Q: What does HSE06 give for the (001) surface of CsMoO3 in P21/m (14.2 Å film)?
A: The computed energy gap is 3.01 eV.

Task: estimate the PET-MAD-S 1.6 (machine-learned potential) result for a (100)-oriented surface of BiLaY in P4/nmm (4.6-Å-thick slab).
Answer: surface energy γ 0.93 J/m2

Task: estimate the LDA result for CoFe in Pm-3m.
Answer: M_orb for the most magnetic atomic species 0.060 Bohr magnetons

Task: estimate the r2SCAN+rVV10 result for Ta3W2Mo2 in P-1.
Answer: formation energy from the elements -0.09 eV/atom